Calculated properties

We ran optB88-vdW on rev-vdW-DF2 geometries on an ordered monolayer of the sulfonic acid C4H10O3S (R-SO3H → RSO3* + ½ H2, R = butyl) on clean Mo(110) (3.58 molecules/nm², 1 per cell) (remark: not checked against measurements; noisy by about 0.05 eV) and found that its work function of the uncoated surface is 4.85 eV.
We ran optB88-vdW on rev-vdW-DF2 geometries on an ordered monolayer of the thiol C12H26S (R-SH → RS* + ½ H2, R = dodecyl) on clean Cu(100) (3.94 molecules/nm², 1 per cell) (remark: not checked against measurements; noisy by about 0.05 eV) and found that its work function of the uncoated surface is 4.84 eV.
When an ordered monolayer of the carboxylic acid C13H26O2 (R-COOH → RCOO* + ½ H2, R = dodecyl) on adsorbate-free TiN(100) (4.48 molecules/nm², 2 per cell) is calculated with optB88-vdW on rev-vdW-DF2 geometries (remark: not checked against measurements; noisy by about 0.05 eV), the work function of the uncoated surface is 3.19 eV.
We ran optB88-vdW on rev-vdW-DF2 geometries on an ordered monolayer of the alkyne C10H18 (R-C≡CH → RCC* + ½ H2, R = octyl) on clean Co(0001) (4.76 molecules/nm², 1 per cell) (remark: not checked against measurements; noisy by about 0.05 eV) and found that its work function of the uncoated surface is 5.24 eV.
When an ordered monolayer of the carboxylic acid C13H26O2 (R-COOH → RCOO* + ½ H2, R = dodecyl) on bare Au(111) (3.92 molecules per nm², 2 per cell) is calculated with optB88-vdW on rev-vdW-DF2 geometries (remark: not checked against measurements; noisy by about 0.05 eV; without the herringbone reconstruction), the work function of the uncoated surface is 5.50 eV.
When an ordered monolayer of the carboxylic acid C12H24O3 (R-COOH → RCOO* + ½ H2, R = 11-hydroxyundecyl) on clean W(110) (3.54 molecules/nm², 1 per cell) is calculated with rev-vdW-DF2 (remark: not checked against measurements), the work function of the uncoated surface is 5.07 eV.
When an ordered monolayer of the thiol C8H18S (R-SH → RS* + ½ H2, R = octyl) on clean Ir(111) (3.93 molecules/nm², 1 per cell) is calculated with BEEF-vdW on rev-vdW-DF2 geometries (remark: not checked against measurements), the work function of the uncoated surface is 5.72 eV.
When an ordered monolayer of the thiol C12H10S (R-SH → RS* + ½ H2, R = biphenyl-4-yl) on clean Ru(0001) (3.97 molecules/nm², 2 per cell) is calculated with optB88-vdW on rev-vdW-DF2 geometries (remark: not checked against measurements; noisy by about 0.05 eV), the work function of the uncoated surface is 5.32 eV.
When an ordered monolayer of the phosphonic acid C10H6F17O3P (R-PO(OH)2 → RPO3H* + ½ H2, R = 1H,1H,2H,2H-perfluorodecyl) on clean Ag(111) (3.47 molecules/nm², 1 per cell) is calculated with optB88-vdW on rev-vdW-DF2 geometries (remark: not checked against measurements; noisy by about 0.05 eV), the work function of the uncoated surface is 4.82 eV.
When an ordered monolayer of the carboxylic acid C13H26O2 (R-COOH → RCOO* + ½ H2, R = dodecyl) on bare Ta(110) (4.35 molecules per nm², 1 per cell) is calculated with optB88-vdW on rev-vdW-DF2 geometries (remark: not checked against measurements; noisy by about 0.05 eV), the work function of the uncoated surface is 4.99 eV.